First-principles data

La$_2$Pd$_2$Cu (space group C2/m, no. 12), Cu-site Mn, 1 of 6 replaced by DFT (r2SCAN) => length of lattice vector a 9.754 Å, lattice parameter b 5.692 Å, length of lattice vector c 4.583 Å, mean distance between the dopant and its 4 nearest neighbours 2.708 Å, relative change in mean atomic volume 0.902 %
Sc$_3$Rh$_4$Zn (space group R$\bar{3}$m, no. 166), Sc-site Hf (14-fold site), 1 of 12 replaced by PET-MAD-S 1.6 (machine-learned potential) => ΔE$_{sub}$ -0.20 eV
Mn3N, (11-20) film, about 8 Å thick, with Re for the outermost Mn by HISS => computed band gap 0.00 eV
ZnIn$_4$Ga$_5$ (space group P1, no. 1), Ga-site Li (site 1 of 5), 1 of 15 replaced by PET-MAD-S 1.6 (machine-learned potential) (remark: doubtful) => ΔE$_{sub}$ -0.70 eV
TaAlN$_2$ (space group P3m1, no. 156), (11$\bar{2}$0) surface, slab thickness = 6.2 Å by HSEsol (remark: doubtful: it includes the strain energy of another functional's geometry) => surface energy 1.30 J m-2
Ti2NiAu (space group P4mm), Mn substituting for Ni, 1 in 8 by DFT (PBEsol) => ΔE$_{sub}$ 1.05 eV
WSSe (space group Pmma, no. 51), freestanding sheet, 1-layer slab by DFT (r2SCAN) => average electron effective mass 0.35 m₀
In$_4$P$_2$AsSb (space group P3m1, no. 156), (11$\bar{2}$0) surface, slab thickness = 10.7 Å by DFT (r2SCAN) => electron affinity 3.97 eV
FeBi$_2$F$_8$ (space group C2/m, no. 12), (110) surface, slab thickness = 11.5 Å by DFT (r2SCAN) => VBM depth below vacuum 3.95 eV
Ba$_3$LaTi$_4$O$_{12}$ (space group P4/mmm, no. 123), Ba-site Hf (site 2 of 3), 1 of 6 replaced by DFT (r2SCAN) => electronic density of states near the Fermi level (within about 0.4 eV) 0.338 states/eV per atom
Rb$_2$CdF$_4$ (space group I4/mmm, no. 139), (001) surface, slab thickness = 20.7 Å by PBEsol+D3 => electron affinity 1.71 eV
BaNiGa$_2$ (space group R$\bar{3}$m, no. 166), (11$\bar{2}$0) surface, slab thickness = 8.3 Å by DFT (r2SCAN) => mean NN distance 2.651 Å, height difference between the highest and lowest nuclei in the film 7.043 Å, shortest nearest-neighbor distance 2.378 Å
Zr$_2$TiGeO$_8$ (space group C222, no. 21), neutral Zr vacancy, 48 atoms per supercell by DFT (r2SCAN) => net spin magnetic moment per cell 4 μ_B, maximum spin magnetic moment on a single atom 0.545 μ_B
TaNi$_2$S$_3$ (space group P2$_1$/m, no. 11) by DFT-LDA (remark: doubtful: it includes the strain energy of another functional's geometry) => formation enthalpy -0.81 eV/atom
Ta$_5$Ru$_3$ (space group P4/mmm, no. 123), (110) surface, slab thickness = 11.2 Å by HISS (remark: doubtful: it includes the strain energy of another functional's geometry) => surface energy 2.70 J m-2
YRuSi (space group P4/nmm, no. 129) by DFT-LDA => electronic density of states near the Fermi level (within about 0.4 eV) 0.652 states/eV per atom